{"compound": "ordered Ge₀.₅Si₀.₅O₂", "space_group": "P3̄m1", "method": "DFT (PBE)", "theoretical smallest direct gap [eV]": 3.650}
{"compound": "ordered YGa₀.₅In₀.₅N₂", "space_group": "I4̄m2", "system": "on the lattice of Y2ScInN4", "method": "HSEsol", "theoretical smallest direct gap [eV]": 1.831}
{"compound": "ordered Ga₀.₅Al₀.₅As₀.₅Sb₀.₅", "space_group": "Pmm2", "method": "r2SCAN meta-GGA", "theoretical smallest direct gap [eV]": 0.711}
{"compound": "AlB5N4P2", "space_group": "P3m1", "method": "r2SCAN meta-GGA", "theoretical smallest direct gap [eV]": 0.694}
{"compound": "ordered GeS₀.₂₅Se₀.₅Te₀.₂₅", "space_group": "Pm", "system": "+4.5% uniaxial strain along [010]", "method": "GW (G0W0 from PBE)", "theoretical smallest direct gap [eV]": 0.745}
{"compound": "Li2BiNbO6", "space_group": "R-3", "method": "PBE0@PBE", "theoretical smallest direct gap [eV]": 3.666}
{"compound": "Sc3In2AlN6", "space_group": "P3m1", "method": "B3LYP", "theoretical smallest direct gap [eV]": 3.014}
{"compound": "Sr2TiSnO6", "space_group": "Fm-3m", "system": "on the lattice of Sr2ZrSnO6", "method": "HSE06+D3(BJ)", "theoretical smallest direct gap [eV]": 4.303}